Simulation summary

With B3LYP-D4/C-PCM with no outer waters, we obtain for aqueous [NbO(NH2OH)(OH)3(H2O)] (distorted octahedral, singlet, ligand bound by 1 O on N, protonated at amine N; ligand, in any protonation state: hydroxylamine) a bond length from Nb to the ligand's O on N of 2.153 Å, a Nb–O<sub>oxo</sub> distance of 1.745 Å, a shortest Nb–O(hydroxo) bond distance of 1.967 Å, a greatest niobium–oxygen distance to coordinated OH⁻ of 2.018 Å and a distance between niobium and the coordinated water oxygen of 2.514 Å.